Calculated properties

formula & symmetry & case & method & remark & result \\
\hline
single N-for-O substitution in amorphous-phase InGaZnO4 & - & at an O site originally bonded to Ga at 1.93 Å, Zn at 1.95 Å, Ga at 1.97 Å & DFT-HSE06 & a learned potential made the glass; not checked against measurements, and a related check on crystals missed; one site in one model & O-vacancy filling reaction energy vs. ½N2 (q_empty = 0, q_filled = -1, EF at CBM, favorable below zero) 0.69 eV; O-vacancy filling reaction energy vs. ½N2 (q_empty = +2, q_filled = -1, EF at CBM, favorable below zero) 1.82 eV \\
H-terminated Si(001)-(2×1) under −1.5% in-plane strain & - & reaction SiH2(g) + H* → SiH3* (insertion in a surface bond) at a surface Si atom, surface cell area 2.29 nm² & r2SCAN+rVV10 & not checked against measurements; a structure isn't fully relaxed & energy of the product relative to the separated reactants -2.98 eV \\
amorphous In-Ga-Zn oxide (In:Ga:Zn = 1:1:4) & - & O atom (neighbours Zn at 1.98 Å (which has 4 O), Zn at 1.98 Å (4 O), Zn at 2.04 Å (5 O), In at 2.27 Å (6 O)), defect-free, quenched sample 4, 1 eV broadening, energy scale calibrated to ZnO's measured peak & r2SCAN with half a core hole & such values missed their lab check; a learned potential made the glass & photon energy at which the O K-edge absorption cross section first reaches 0.25 Mb 531.51 eV; centroid energy of the O K-edge absorption spectrum between 528 and 548 eV 538.66 eV; photon energy of the 1st of 3 absorption maxima at the oxygen K edge 534.2 eV; O K-edge absorption peak energy (2nd of 3 peaks) 538.4 eV; hν at O K-edge XAS peak 3 of 3 540.8 eV \\
interstitial hydrogen in amorphous indium gallium zinc oxide (In:Ga:Zn = 1:1:2) & - & number of atoms: 162, sample index: 6 & HISS + transition-state theory with r2SCAN prefactors & a learned potential made the glass; the activation energy is too high, to judge by measurements & Ea of defect diffusion in charge state +1, 100–400 °C 1.27 eV; base-10 logarithm of the diffusivity prefactor D0 in cm²/s in the +1 charge state, 100–400 °C -1.3 \\
clean Mo(110) & - & reaction MoO2(acac)2 → MoO(acac)2* + O* (MoO2(acac)2 = bis(acetylacetonato)dioxomolybdenum) at a full inhibitor layer of aniline (bound by aniline → C6H6N* + ½ H2; 2.6 per nm²), at a gas pressure of 10 Pa, in a 1.54 nm² simulation cell & transition-state theory on r2SCAN+rVV10 & not checked against measurements; from a constrained structure, not a true saddle; the product can fall back, so it assumes a further step that takes 1 s; with estimated vibrations & log10 of the net rate per site in s⁻¹ at 150 °C, for this reaction in the absence of competing ones -0.9; log10 of the net rate per site in s⁻¹ at 250 °C, for this reaction in the absence of competing ones -1.8; log10 of the net rate per site in s⁻¹ at 350 °C, for this reaction in the absence of competing ones -3.9 \\
alpha-quartz silicon dioxide & P3_221 & (Ge_{Si} + F_{i}) complex, charge -1, atom: Ge with 4 O at 1.78 to 1.83 Å and 1 F at 1.84 Å, part of the defect & DFT-r2SCAN & - & net Bader charge on Ge in the ground state 2.62 e \\
fluorite-type cobalt disilicide & Fm-3m & Ga_{Co} & DFT-r2SCAN & not checked against measurements & triply degenerate eigenvalue of the elastic dipole tensor (> 0 for dilatation of the crystal) 11.7 eV \\
hydroxylated α-Al2O3(0001), with 15.3 bridging OH per nm² & - & surface O atom (bonded to 2 Al, and to Hf of the adsorbate; accepting an H bond from O; level with the adsorbate-free surface's top heavy atom) beside the adsorbed product of the step O-HfCl3* + H2O → O-HfCl2(OH)* + HCl (earlier: HfCl4 binds at O-H and loses Cl as HCl), coverage 0.73 per nm² & r2SCAN+rVV10 & the product may have lower forms & distance from O to its nearest bonded Al neighbour 1.82 Å; longest O–Al bond length 1.94 Å; O–Hf bond length to the adsorbate 1.98 Å; length of the hydrogen bond accepted from oxygen, measured between H and the acceptor 2.20 Å \\
Hf-doped InGaZnO4 (R3m, 4% of Ga sites, 4.9×10²⁰ cm⁻³) & - & gallium and zinc occupying different crystal layers, neutral dopant superlattice, r2SCAN cell parameters of the undoped host, SOC excluded & TASK on r2SCAN geometries & not checked against measurements & VBM energy of the doped crystal relative to the pristine VBM, after alignment at the host cores -0.020 eV; spectral weight retained by the valence band edge 97 %; fraction of the valence band edge state on hafnium 0.0 %; host-core-aligned shift of the conduction band minimum (CBM) with doping -0.005 eV; conduction-band-edge spectral weight after doping 99 %; CBM weight on Hf 0.4 % \\
monoclinic P21/c ZrO2 with 3.12% cation-site Be doping and 1.56% of O sites vacant for charge compensation & - & in-plane cell vectors of the polar phase's (001) plane scaled by 0% biaxial strain, own orientation of lowest energy, one special quasi-random Zr31BeO63 cell & DFT-r2SCAN & not checked against measurements & ⟨ε^S⟩, static relative permittivity 20.0; static ε^S33 in the film frame, long axis along the normal and twofold axis in the plane 16.7; ⟨ε∞⟩ 4.79; smallest principal component of the clamped static dielectric tensor 16.5; intermediate principal static dielectric constant at constant strain 21.7; ε_max^S (static, largest principal value) 21.9 \\
transition state 1 of the GeCl(OH)2-OGeH3 + OH⁻ reaction in water (Ge–O scission, cluster model of GeO2) & - & 3 further explicit waters, etchant at 1 mol/L, associative path; at this point: Ge-O forms and 2 H transfers & ωB97M-V/SMD//B3LYP-D4 & - & Wiberg index of the scissile Ge–O bond to the leaving group 0.72; IAO partial charge of the central Ge 1.58 e; partial charge on the leaving oxygen from intrinsic atomic orbital analysis -0.92 e; Ge-O Wiberg bond order (forming bond) 0.36 \\
zinc-blende InP & F-43m & N on P's site, neutral & DFT-r2SCAN & - & N self-force constant (same in all directions) 10.6 eV/Å² \\
4H-SiC(0001), with one H on each top Si atom, after adsorbing 12.2 O per nm² & - & surface unit cell of 0.98 nm² & r2SCAN+rVV10 & a rebuilt layer, which a real surface needn't reach; from a provisional projection; on the hexagonally stacked one of this polytype's two terraces & avg. ICOHP (Si–C back bonds, intact), before modification, surface Si binding 1 added O -7.08 eV; avg. ICOHP (Si–C back bonds, intact), after modification, surface Si bound to 1 added O -7.31 eV \\
dissociative electron attachment to gas-phase (AlH3)2 yielding AlH3⁻ and AlH3 & - & - & PBE0-D3(BJ)//ωB97X-D3(BJ) & not checked against measurements & thermochemical threshold Eth(0 K) 1.04 eV \\
Hf(HBr)NBr* on Hf/N-terminated HfN(100) & - & - & RPBE//rev-vdW-DF2 & the same calculation in rev-vdW-DF2 missed its lab check; the program warned about an electronic state & formation energy taking Hf(s), HBr(g), NH3(g) and H2(g) as the reference states -1.95 eV \\
SiHCl2 on the Si/Ti-terminated C54 TiSi2(131) surface (a < b < c setting) & - & - & rev-vdW-DF2 & this method missed its lab check; some starts fell apart, so it may be short-lived & formation energy w.r.t. HCl(g) + SiH4(g) + H2(g) -3.55 eV \\